Computed values

r2SCAN molecular dynamics predicts that the recoil ejection of GeF2 from the surface of bare p(2×2) buckled-dimer (100) surface of germanium modified by adding 6.3 HF per square nanometer (GeF₂ recoiling as a unit along the outward normal, bound to the surface by 2 Ge–Ge bonds, its Ge initially 3.38 Å below the uppermost atom, 1.28 nm² supercell at 0 K) (remark: not checked against measurements) has an outward translational energy of desorbed GeF₂ (estimated, 3.928 eV recoil) of 0.07 eV and an outward translational energy of desorbed GeF₂ (estimated, 4.144 eV recoil) of 0.43 eV.